the intermediate in the aqueous cleavage of the Ge-O bond of Ge(OH)3-OSiH3 (a cluster model of SiGe's oxide) by F⁻ (4 further explicit waters, etchant at 1 mol/L, associative path; at this point: adduct) was studied in ωB97M-V/SMD//B3LYP-D4, where its Wiberg bond index (WBI) for the Ge-O bond to the departing group equals 0.57, its intrinsic atomic orbital partial charge on the central germanium atom equals 1.75 e, its IAO partial charge of the leaving oxygen atom equals -0.99 e and its bond order (Wiberg) of the new Ge–F linkage equals 0.43.
Within r2SCAN molecular dynamics, the recoil ejection of AlF from the surface of (110) surface of aluminum, initially bare, with 13.3 fluorine atoms added per square nanometer (collective kick of the AlF unit (shared ligands in) along the surface normal, outward, 1 Al–Al, 5 Al–F and 1 F–Al bonds to the surface, Al at −2.37 Å relative to the highest atom, 0.90 nm² cell, 0 K) (remark: this method missed its lab check on differences between elements' cohesive energies; it passes close to another atom; the threshold for a recoil of one of its atoms alone could be quite different) is found to have a threshold recoil energy of 12.0 eV and a threshold recoil energy as a multiple of the removal energy without relaxation of 1.48.